Computed values

[rev-vdW-DF2 on r2SCAN+rVV10 geometries] vitreous As2Se3, reaction As-Se + H2 → As-H + H-Se of one molecule with one As-Se bond, for one 2.52 Å As–Se bond selected for low product energy, attacked As coordinated by 3 Se, leaving Se by 2 As, As–Se–As angle 87° (remark: barely checked against measurements; a learned potential made the glass; probably about 0.2 eV too low, to judge by coupled cluster on molecules): transition-state energy (relative to the free gas and the empty glass) = 1.28 eV, activation barrier (from the molecule's lowest state beside the bond) = 1.27 eV
[r2SCAN+rVV10] ordinary-density a-SiO2 constructed with a bond-switching algorithm, reaction Si-O + HCl → Si-Cl + H-O of one molecule with one Si-O bond, averaged over 3 representative bonds (remark: barely checked against measurements; the glass is a bond-switching model; probably about 0.2 eV too low, to judge by coupled cluster on molecules; at some sites the attacked bond doesn't fully break): transition-state energy (relative to the free gas and the empty glass) = 1.79 eV, activation barrier (from the molecule's lowest state beside the bond) = 1.82 eV
[rev-vdW-DF2 on r2SCAN+rVV10 geometries] amorphous GeSe, reaction Ge-Ge + H2O → Ge-OH + H-Ge of one molecule with one Ge-Ge bond, at one 2.65 Å bond picked for a low transition state, with the attacked Ge bonded to 2 Se and 2 Ge, and the leaving Ge to 2 Se and 2 Ge at angles of 99°, 108° and 140° to the bond (remark: barely checked against measurements; a learned potential made the glass; probably about 0.2 eV too low, to judge by coupled cluster on molecules; the highest of 2 saddles): transition-state energy (relative to the free gas and the empty glass) = 0.89 eV, activation barrier (from the molecule's lowest state beside the bond) = 0.73 eV
[rev-vdW-DF2 on r2SCAN+rVV10 geometries] vitreous Hf2Si2O5N2, reaction Si-O + HBr → Si-Br + H-O of one molecule with one Si-O bond, one bond selected for low ETS, r = 1.61 Å, θ(Si–O–Si) = 176°, nearest neighbors of attacked Si: 3 O and 1 N, of leaving O: 2 Si (remark: barely checked against measurements; a learned potential made the glass; probably about 0.2 eV too low, to judge by coupled cluster on molecules; the search is unsure in glasses with a metal; the attacked bond doesn't fully break): transition-state energy (relative to the free gas and the empty glass) = 1.21 eV